clean NiSi(010) surface (indexed in Pnma with b as the shortest axis), C atom (bonded to H, C and Co, and to Si of the surface) of intact adsorbed dicobalt hexacarbonyl tert-butylacetylene, surface concentration Γ = 0.44 nm⁻² by RPBE ΔSCF on r²SCAN+rVV10 geometries (remark: not checked against measurements; the thin slab distorts; the surface is metastable, as it has a lower form; partly dissociated, with a bond stretched by over 18%; a bond of the surface opens) -> core-level C 1s binding-energy shift (relative to C bonded to H, C and 2 Co in gaseous CCTBA, after adding the adsorbate-free surface's work function) -2.58 eV
aminated monoclinic HfO2(001), with 3.8 bridging NH2 and 3.8 bridging OH per nm², C atom (bonded to H, O and 2 C) of intact adsorbed iPrOH, coverage 0.95 per nm² by r²SCAN ΔSCF on r²SCAN+rVV10 geometries (remark: not checked against measurements; the surface is metastable, as it has a lower form) -> core-level C 1s binding-energy shift (relative to C bonded to H, O and 2 C in gaseous iPrOH) -0.51 eV, initial-state part of the C 1s shift (relative to C bonded to H, O and 2 C in gaseous iPrOH) 0.74 eV, final-state (screening) part of the C 1s shift (relative to C bonded to H, O and 2 C in gaseous iPrOH) -1.25 eV
OH-terminated α-cristobalite SiO2(101) bearing 4.9 single Si–OH groups per square nanometer, C atom (in C2H7Cl2HfN2; bonded to 3 H and N; one of 2 alike) of the adsorbed product of the step O-HfCl3* + Me2NNH2 → O-HfCl2(NHNMe2)* + HCl (earlier: HfCl4 binds at O-H and loses Cl as HCl), surface concentration Γ = 0.61 nm⁻² by r²SCAN ΔSCF on r²SCAN+rVV10 geometries (remark: not checked against measurements; the product may have lower forms) -> core-level C 1s binding-energy shift (relative to C bonded to 3 H and N in gaseous Me2NNH2, a mean over 2 such atoms) -0.47 eV, initial-state part of the C 1s shift (relative to C bonded to 3 H and N in gaseous Me2NNH2, a mean over 2 such atoms) 0.51 eV, final-state (screening) part of the C 1s shift (relative to C bonded to 3 H and N in gaseous Me2NNH2, a mean over 2 such atoms) -0.98 eV
clean GaN(10-10) surface, C atom (bonded to F and 2 C, and to Ga of the surface; one of 2 alike) of intact adsorbed hexafluorobutadiene, surface concentration Γ = 1.01 nm⁻² by r²SCAN ΔSCF on r²SCAN+rVV10 geometries (remark: not checked against measurements) -> core-level C 1s binding-energy shift (relative to C bonded to 2 C and F in gaseous C4F6) -3.24 eV, initial-state part of the C 1s shift (relative to C bonded to 2 C and F in gaseous C4F6) -0.89 eV, final-state (screening) part of the C 1s shift (relative to C bonded to 2 C and F in gaseous C4F6) -2.35 eV
Ru(0001) with 1 ML of H in fcc sites, C atom (bonded to 3 H and N; one of 8 alike) of intact adsorbed Zr(NMe2)4, surface concentration Γ = 0.99 nm⁻² by PBEsol ΔSCF on r²SCAN+rVV10 geometries (remark: not checked against measurements; partly dissociated, with a bond stretched by over 18%; a bond of the surface opens) -> core-level C 1s binding-energy shift (relative to C bonded to 3 H and N in gaseous Zr(NMe2)4, a mean over 8 such atoms, after adding the adsorbate-free surface's work function) -0.60 eV
hydroxylated α-Al2O3(0001), with 15.3 bridging OH per nm², C atom (in a molecule with no bond to the surface; bonded to 3 H and C) of intact adsorbed butanal, coverage 0.73 per nm² by r²SCAN ΔSCF on r²SCAN+rVV10 geometries (remark: not checked against measurements) -> core-level C 1s binding-energy shift (relative to C bonded to 3 H and C in gaseous butanal) -0.98 eV, initial-state part of the C 1s shift (relative to C bonded to 3 H and C in gaseous butanal) -0.10 eV, final-state (screening) part of the C 1s shift (relative to C bonded to 3 H and C in gaseous butanal) -0.88 eV
bare (110)-oriented molybdenum surface, C atom (bonded to 2 H, N and C) of intact adsorbed (3-aminopropyl)triethoxysilane, surface concentration Γ = 0.65 nm⁻² by RPBE ΔSCF on r²SCAN+rVV10 geometries (remark: not checked against measurements) -> core-level C 1s binding-energy shift (relative to C bonded to 2 H, N and C in gaseous APTES, after adding the adsorbate-free surface's work function) -0.22 eV
4H-SiC (P63mc), Ti on Si's site next to interstitial H, 4H polytype, charge -1, on the Si site with 4 C at 1.88 to 1.89 Å, atom: C with 3 Si at 1.84 to 1.86 Å and 1 Ti at 2.02 Å, 2.0 Å from the defect by r²SCAN ΔSCF (remark: such values missed their lab check) -> core-level C 1s binding-energy shift (relative to the same site in the perfect crystal) -1.05 eV, core-level C 1s binding-energy shift (relative to the mean over C's sites in the perfect crystal) -1.07 eV, initial-state part of the C 1s shift (relative to the same site in the perfect crystal) -0.89 eV, final-state (screening) part of the C 1s shift (relative to the same site in the perfect crystal) -0.16 eV
bare (111)-oriented copper surface, C atom (bonded to 2 H, C and Si) of intact adsorbed (3-aminopropyl)triethoxysilane, surface concentration Γ = 0.67 nm⁻² by r²SCAN ΔSCF on r²SCAN+rVV10 geometries (remark: not checked against measurements) -> core-level C 1s binding-energy shift (relative to C bonded to 2 H, C and Si in gaseous APTES, after adding the adsorbate-free surface's work function) -0.22 eV, initial-state part of the C 1s shift (relative to C bonded to 2 H, C and Si in gaseous APTES, after adding the adsorbate-free surface's work function) 1.36 eV, final-state (screening) part of the C 1s shift (relative to C bonded to 2 H, C and Si in gaseous APTES, after adding the adsorbate-free surface's work function) -1.58 eV
bare Co(0001), C atom (in C2H5N; bonded to 3 H and N) of the adsorbed product of the step NMe2* → MeN=CH2* + H* (earlier: NMe2 is adsorbed alone), coverage 1.19 per nm² by PBEsol ΔSCF on r²SCAN+rVV10 geometries (remark: not checked against measurements; the product may have lower forms) -> core-level C 1s binding-energy shift (relative to C bonded to 3 H and N in gaseous HNMe2, after adding the adsorbate-free surface's work function) -0.93 eV
nitrided SiO2 on the (0001) and (000-1) faces of 4H-SiC, C atom (bonded to 1 H at 1.09 Å and 3 Si at 1.98 to 2.02 Å; 4.5 Å from the defect's centre; 0.5 Å into the amorphous SiO2 from the interface at the Si face (0001) of 4H-SiC) at an O vacancy with added 2 H (charge 0; 1.3 Å into the amorphous SiO2 from the interface at the Si face (0001) of 4H-SiC) in a stack by r²SCAN ΔSCF on HSE06 geometries (remark: atoms' shifts narrowly missed their lab check; one small model of the interface) -> core-level C 1s binding-energy shift (relative to the same atom without the defect) 0.01 eV
AlN(0001), with three F for every four top Al atoms, C atom (in C2H5Zn; bonded to 3 H and C) of reacted ZnEt2 (split into C2H5Zn (on F) and C2H5 (on Al)), coverage 1.00 per nm² by PBEsol ΔSCF on r²SCAN+rVV10 geometries (remark: not checked against measurements; the slab has an unscreened polarization field; other products may be lower) -> core-level C 1s binding-energy shift (relative to C bonded to 3 H and C in gaseous ZnEt2) -0.86 eV
bare, unpassivated (-111) surface of the monoclinic polymorph of ZrO2, C atom (bonded to 2 F and C, and to O of the surface) of intact adsorbed hexafluorobutadiene, surface concentration Γ = 0.75 nm⁻² by HSE06 ΔSCF on r²SCAN+rVV10 geometries (remark: not checked against measurements; at best metastable, as a reacted form is lower) -> core-level C 1s binding-energy shift (relative to C bonded to 2 F and C in gaseous C4F6) -0.09 eV
Ir(111), with a quarter layer of O in fcc hollows (2×2), C atom (bonded to 2 H and 2 C) of intact adsorbed EtCOOH, coverage 0.98 per nm² by RPBE ΔSCF on r²SCAN+rVV10 geometries (remark: not checked against measurements; at best metastable, as a reacted form is lower; the hole is probably overscreened in this small cell) -> core-level C 1s binding-energy shift (relative to C bonded to 2 H and 2 C in gaseous EtCOOH, after adding the adsorbate-free surface's work function) -0.42 eV
bare Ge(100), with buckled dimers (p(2×2)), C atom (in CH3; bonded to 3 H, and to Ge of the surface; one of 2 alike) of the adsorbed product of the step AlMe2* → AlMe* + Me* (earlier: AlMe3 monomer dissociates at its bond to Me), coverage 0.78 per nm² by r²SCAN ΔSCF on r²SCAN+rVV10 geometries (remark: not checked against measurements; the product may have lower forms) -> core-level C 1s binding-energy shift (relative to C bonded to 3 H and Al in gaseous AlMe3) -0.85 eV, initial-state part of the C 1s shift (relative to C bonded to 3 H and Al in gaseous AlMe3) 1.45 eV, final-state (screening) part of the C 1s shift (relative to C bonded to 3 H and Al in gaseous AlMe3) -2.30 eV
β-Si3N4(0001) termination carrying 6.0 OH + 6.0 NH per nm², C atom (in C16H40N4Ta, which has no bond to the surface; bonded to 3 H and C; one of 9 alike) of reacted Ta(NtBu)(NEt2)3 (turned into C16H40N4Ta (with H from the slab, with no bond to the surface)), surface concentration Γ = 0.67 nm⁻² by HSE06 ΔSCF on r²SCAN+rVV10 geometries (remark: not checked against measurements; the surface is metastable, as it has a lower form; other products may be lower) -> core-level C 1s binding-energy shift (relative to C bonded to 3 H and C in gaseous Ta(NtBu)(NEt2)3, a mean over 9 such atoms) 0.91 eV